At the DFT-PBE level, the (11-20) TiTaC<sub>2</sub> surface (space group R-3m, #166) (9.3 Å film) (remark: doubtful: it includes the strain energy of another functional's geometry) shows an E<sub>surf</sub> of 3.54 J m-2.
According to PET-MAD-S 1.6 (machine-learned potential), the (100) germanium monoarsenide surface (space group I4mm, #107) (16.8 Å film) has an E<sub>surf</sub> of 0.56 J m-2.
At the DFT-PBEsol level, the (11-20) wurtzite indium monoantimonide surface (space group P6<sub>3</sub>mc, #186) (4.6 Å film) shows an E<sub>surf</sub> of 0.36 J m-2.
According to r2SCAN+SOC, the (11-20) surface of TiTa3C3 (space group R3m) (7.7 Å film) (remark: doubtful: it includes the strain energy of another functional's geometry) has an E<sub>surf</sub> of 3.66 J m-2.